Simulation summary

Zr-In-Al compound Zr<sub>2</sub>InAl (P4/mmm), Zn<sub>Al</sub>, 1/8 substitution; r²SCAN; energy of substitution: 0.51 eV
ScTi5Co6 (C2/m), Zr substituting for Ti (site 2 of 3), 1 in 10; PBEsol (remark: doubtful: two programs disagree under PBEsol); total magnetic moment per cell: 6.871 Bohr magnetons
Ti<sub>3</sub>B<sub>4</sub> (titanium boride) (C2/m), Cl<sub>B</sub> (9-fold site), 1/20 substitution; LDA; density of electronic states g(E) within roughly 0.4 eV on either side of the Fermi level: 0.348 states/eV per atom
LaIrIn4 (Pmma), (001) surface, 14.9 Å film; vdW-DF-C09; vacuum work function: 3.06 eV
Ge<sub>3</sub>Si<sub>5</sub>Sn<sub>8</sub> (Pm), As<sub>Si</sub> (site 3 of 5), 1/10 substitution; r2SCAN+rVV10; density of electronic states g(E) within roughly 0.4 eV on either side of the Fermi level: 0.139 states/eV per atom
CaTiIr<sub>2</sub>Ge (calcium titanium iridium germanide) (I-4m2), (100) slab, film 6.0 angstroms in thickness; LDA; density of electronic states g(E) within roughly 0.2 eV on either side of the Fermi level: 0.582 states/eV per atom
NbSeTe (R3m), sheet, 2 layers; HSE06+D3(BJ) (remark: doubtful); vacuum work function: 5.50 eV
Nb-Ru-Al compound Nb<sub>2</sub>Ru<sub>3</sub>Al (P4/mmm); WC; density of electronic states g(E) within roughly 0.2 eV on either side of the Fermi level: 0.864 states/eV per atom
Cu<sub>2</sub>MgO<sub>8</sub>P<sub>2</sub> (P1), Sb<sub>P</sub> (site 2 of 2), 1/8 substitution; B3LYP; calculated gap between the highest occupied and lowest unoccupied levels: 3.504 eV; total magnetic moment per cell: 0.000 Bohr magnetons; highest spin moment of any atom: 0.775 Bohr magnetons
MgNi2Sb (Fm-3m), (110) surface, 6.5 Å film; HSE06; vacuum work function: 4.26 eV
Ba-Pd compound Ba<sub>4</sub>Pd<sub>3</sub> (I-43d), neutral v<sub>Ba</sub>, calculated in a cell of 28 atoms; HSE06; density of electronic states g(E) within roughly 0.4 eV on either side of the Fermi level: 0.425 states/eV per atom
LiNi<sub>2</sub>P<sub>2</sub> (lithium nickel phosphide) (I4/mmm), Cd<sub>Li</sub>, 1/5 substitution; r²SCAN; energy of substitution: 1.83 eV
VHf<sub>4</sub>TaC<sub>6</sub> (vanadium hafnium tantalum carbide) (P1), neutral antisite vanadium on the hafnium sublattice (site 3 of 4), calculated in a cell of 36 atoms; r²SCAN; average outward displacement of the defect's nearest neighbors: -0.043 Å; largest host-atom relaxation distance: 0.076 Å
V<sub>2</sub>Se<sub>3</sub> (vanadium selenide) (P-1), (010) slab, film 13.2 angstroms in thickness; HSEsol (remark: not the ground state); calculated energy gap: 0.40 eV
YbPt3 (Pm-3m); PBEsol (remark: doubtful: the cells may be in different spin or electronic states, so their differences needn't come from the stated change); density of electronic states g(E) within roughly 0.4 eV on either side of the Fermi level: 4.480 states/eV per atom
Co3Pt2NiSi3 (P3m1); BLYP; density of electronic states g(E) within roughly 0.4 eV on either side of the Fermi level: 0.753 states/eV per atom